Calculated properties

We ran DFT (PBEsol) on a LiLa$_{2}$TaO$_{6}$(11-20) slab (R-3) (d$_{slab}$ = 11.3 Å) (remark: doubtful: the cells may differ in a second way, such as a distortion that only some of them made, so their differences needn't come from the stated change) and found that its E$_{vac}$ − E$_{CBM}$ is 2.7 eV.
When a HgGeS(11-20) slab (P3m1) (d$_{slab}$ = 5.3 Å) is calculated with DFT (PBEsol), the E$_{vac}$ − E$_{CBM}$ is 4.4 eV.
When a sheet of GaAlSe$_{3}$ (Cmc2$_{1}$) (3-layer-thick film) is calculated with r²SCAN+D4, the E$_{vac}$ − E$_{CBM}$ is 4.0 eV.
When the (11-20) surface of Sr2Au2PAs (P-6m2) (6.6 Å film) is calculated with HSE06 hybrid DFT, the E$_{vac}$ − E$_{CBM}$ is 3.7 eV.
When an α-BaCu$_{2}$S$_{2}$(001) slab (d$_{slab}$ = 5.1 Å) is calculated with r²SCAN+D4, the E$_{vac}$ − E$_{CBM}$ is 2.9 eV.
We ran MGGAC on a RbO$_{4}$Br(100) slab (Pnma) (d$_{slab}$ = 14.1 Å) and found that its E$_{vac}$ − E$_{CBM}$ is 2.6 eV.
We ran DFT-LDA on a neutral bromine-on-chlorine antisite (BrCl) in a sheet of ZrBrCl (supercell size: 36 atoms) (remark: doubtful) and found that its E$_{vac}$ − E$_{CBM}$ is 3.2 eV.
We ran r2SCAN meta-GGA on an AcCuF$_{6}$(11-20) slab (R-3m) (d$_{slab}$ = 3.6 Å) and found that its E$_{vac}$ − E$_{CBM}$ is 7.3 eV.
When the (11-20) surface of Cs3K2AuAs2 (R-3m) (8.9 Å film) is calculated with HISS, the E$_{vac}$ − E$_{CBM}$ is 1.9 eV.
We ran r2SCAN meta-GGA on a KNa$_{2}$P(110) slab (Fm-3m) (d$_{slab}$ = 7.6 Å) and found that its E$_{vac}$ − E$_{CBM}$ is 2.6 eV.
We ran vdW-DF-cx on a lutetium oxyselenide(11-20) slab (P6$_{3}$/mmc) (d$_{slab}$ = 3.7 Å) and found that its E$_{vac}$ − E$_{CBM}$ is 3.2 eV.
We ran DFT (PBEsol) on a FrScSe$_{2}$(11-20) slab (P6$_{3}$/mmc) (d$_{slab}$ = 8.0 Å) and found that its E$_{vac}$ − E$_{CBM}$ is 2.4 eV.